platinum palladium silicide (PtPdSi₂) (Pmc2₁) by PBEsol -> D(E) averaged from about 0.4 eV below to about 0.4 eV above EF 0.253 states/eV per atom
scandium manganese cobalt carbide (ScMnCo₂C) (P2/m), V_Co⁰, 30 atoms per supercell by r2SCAN -> D(E) averaged from about 0.4 eV below to about 0.4 eV above EF 0.637 states/eV per atom, spin polarization near the Fermi level -12.84 %, total magnetization of the cell 20.32 μ_B, largest local spin magnetic moment μ_spin 2.393 μ_B
Fe₃CoPtNi₃ intermetallic (P4mm), Li_Ni (next to 4 Fe, 4 Ni and 4 Pt), 1/12 substitution by PBEsol -> D(E) averaged from about 0.4 eV below to about 0.4 eV above EF 0.967 states/eV per atom, spin polarization near the Fermi level -30.17 %, total magnetization of the cell 45.92 μ_B, largest local spin magnetic moment μ_spin 2.683 μ_B
TaZn₃ intermetallic (P4/mmm), Ga_Zn (next to 4 Ta and 8 Zn), 1/24 substitution by PBEsol -> D(E) averaged from about 0.4 eV below to about 0.4 eV above EF 0.295 states/eV per atom
ordered Ta₀.₅Nb₀.₅W₂Mo (P4̄m2), V_Ta⁰, 32 atoms per supercell by PBEsol -> D(E) averaged from about 0.4 eV below to about 0.4 eV above EF 0.595 states/eV per atom
FeIrGa intermetallic (P6̄2m), Oᵢ⁰, 27 atoms per supercell by r2SCAN+rVV10 -> D(E) averaged from about 0.4 eV below to about 0.4 eV above EF 0.399 states/eV per atom, spin polarization near the Fermi level -20.60 %, total magnetization of the cell 30.98 μ_B, largest local spin magnetic moment μ_spin 3.260 μ_B
4Hb-tantalum disulphide (P6₃/mmc), Zn_Ta (site 2 of 2), 1/12 substitution by optB88-vdW -> D(E) averaged from about 0.4 eV below to about 0.4 eV above EF 0.492 states/eV per atom
yttrium hafnium phosphide (Y₅HfP₆) (C2/m) by HSE06 -> D(E) averaged from about 0.4 eV below to about 0.4 eV above EF 0.148 states/eV per atom
DyNi₄Cd intermetallic (F4̄3m), Er_Dy, 1/4 substitution by OFR2 (remark: not the ground state) -> D(E) averaged from about 0.4 eV below to about 0.4 eV above EF 1.196 states/eV per atom, spin polarization near the Fermi level -31.73 %, total magnetization of the cell 17.92 μ_B, largest local spin magnetic moment μ_spin 4.710 μ_B
Nb₃Pd intermetallic (Pm3̄n) by r2SCAN+SOC -> D(E) averaged from about 0.4 eV below to about 0.4 eV above EF 1.064 states/eV per atom
Fe₆CoNi₃ intermetallic (P4mm) by PBEsol -> D(E) averaged from about 0.4 eV below to about 0.4 eV above EF 1.109 states/eV per atom, spin polarization near the Fermi level -5.73 %, Hill-averaged shear modulus GH 68.97 GPa, VRH Young's modulus 185.6 GPa, elastic constant C11 380.3 GPa, elastic constant C12 50.10 GPa
ScRuNiZn intermetallic (F4̄3m), Nb_Sc, 1/8 substitution by r2SCAN+SOC -> D(E) averaged from about 0.4 eV below to about 0.4 eV above EF 0.563 states/eV per atom